Computed values

- amorphous SiO$_{2}$ surface with a coverage of 4.1 OH/nm², etch step (*O)2SiF2 + HF(g) + iPrOH(g) → (*O)SiF3 + *OH + CH3(CH(CH3)(OH))(g) (HF breaking the Si-O back bond, with iPrOH as the proton's relay; once the site has reacted with 1 HF), at the Si that starts bonded to F at 1.57, F at 1.58, O at 1.60 and O at 1.61 Å, whose 1.61 Å bond breaks, 1.45 nm² cell: transition-state theory on r2SCAN+rVV10 (remark: this method missed its lab check on barriers; one patch of a glass that a learned potential made; one site of one small amorphous model; the products lie above the transition state; the surface is metastable, as it has a lower form) log₁₀ of the surface reaction rate constant k (s⁻¹) from the adsorbed state at 25 °C 3.4, log₁₀ of the surface reaction rate constant k (s⁻¹) from the adsorbed state at 250 °C 7.5, log₁₀ of the surface reaction rate constant k (s⁻¹) from the adsorbed state at 600 °C 9.6
- clean Ge(001) 2×1, reaction GeH3C4H9(g) → GeH2C4H9* + H* (dissociative adsorption) at neighbouring atoms of two dimers in one row (bare Ge and bare Ge), 2.56 nm² cell: transition-state theory on rev-vdW-DF2//r2SCAN+rVV10 (remark: r2SCAN+rVV10 missed its lab check on barriers; a state with two lone dangling bonds may have a lower, spin-polarized form) log10 k (s⁻¹) for barrier crossing from the adsorbed state, 300 °C 7.5, log10 k (s⁻¹) for barrier crossing from the adsorbed state, 400 °C 8.2, log10 k (s⁻¹) for barrier crossing from the adsorbed state, 500 °C 8.7
- β-Si$_{3}$N$_{4}$(10$\bar{1}$0) (NH$_{2}$: 4.5 nm⁻², NH: 4.5 nm⁻²), etch step (*N)3Si(NH2) + HCl(g) → (*N)3SiCl + NH3(g) (HCl replacing NH2), 1.32 nm² cell: transition-state theory on HSE06-D3(BJ)//r2SCAN+rVV10 with a ωB97M-V cluster correction (remark: r2SCAN+rVV10 missed its lab check on barriers; a higher saddle may lie on the way; a lower path may exist; a proton is already shared or passed in the adsorbed state; the saddle covers only a later part of the step) log₁₀ of the surface reaction rate constant k (s⁻¹) from the adsorbed state at 25 °C -11.5, log₁₀ of the surface reaction rate constant k (s⁻¹) from the adsorbed state at 250 °C -1.1, log₁₀ of the surface reaction rate constant k (s⁻¹) from the adsorbed state at 600 °C 4.3